1. Mg3Cs2H8 in C2/m, No. 12: DFT (r2SCAN) shear modulus of elasticity 12 GPa, Young modulus 31 GPa
2. Zn3Cu in P63/mmc, No. 194: DFT (r2SCAN) shear modulus of elasticity 56 GPa, Young modulus 144 GPa
3. Mg2B in P-3m1: DFT (r2SCAN) shear modulus of elasticity 44 GPa, Young modulus 109 GPa
4. ScNiP in Pnma: DFT (r2SCAN) shear modulus of elasticity 97 GPa, Young modulus 242 GPa
5. Na (elemental sodium) in Im-3m, No. 229: DFT (r2SCAN) shear modulus of elasticity 3 GPa, Young modulus 8 GPa [observed: shear modulus = 2.53 GPa (bcc, 298 K), Young's modulus = 6.8 GPa (bcc)]
6. β-iron disilicide: DFT (r2SCAN) shear modulus of elasticity 147 GPa, Young modulus 354 GPa [observed: Young's modulus = 205 GPa]
7. Sc2ZnSe4 spinel: DFT (r2SCAN) shear modulus of elasticity 30 GPa, Young modulus 78 GPa
8. CuTa2 in I4/mcm, No. 140: r2SCAN+rVV10 shear modulus of elasticity 103 GPa, Young modulus 267 GPa